1. orthorhombic K3RbI4 (Cmmm): r2SCAN meta-GGA formation energy -1.83 eV per atom
2. orthorhombic YRhZn (Cmcm): BEEF-vdW formation energy -0.71 eV per atom
3. ScAgPdIn (F-43m): r²SCAN+rVV10 formation energy -0.62 eV per atom
4. HfZrO4 (P-421m): DFT (PBEsol) formation energy -3.48 eV per atom
5. orthorhombic In2AlAs2Bi (Imm2): r²SCAN+D4 (remark: doubtful: it includes the strain energy of another functional's geometry) formation energy -0.25 eV per atom
6. orthorhombic Sc2S2Te (Immm): r2SCAN meta-GGA formation energy -1.94 eV per atom
7. orthorhombic RbO2Cl (Cmcm): DFT (PBEsol) formation energy -0.77 eV per atom
8. tetragonal La2RuGaSb (P4/mmm): HSE06 hybrid DFT (remark: doubtful: it includes the strain energy of another functional's geometry) formation energy -0.79 eV per atom
9. La3P2S (P-3m1): r2SCAN meta-GGA formation energy -2.09 eV per atom
10. tetragonal BaSc2AgZn (I4mm): AM05 formation energy -0.01 eV per atom
11. NaGaSn (P63/mmc): SevenNet-l3i5 (machine-learned potential) (remark: doubtful: it relaxed to a cell whose proportions differ from the given one's by over 8%) formation energy -0.11 eV per atom
12. rhombohedral Ge5S2Se2Te (R3m): PET-OMat-S (machine-learned potential) formation energy -0.18 eV per atom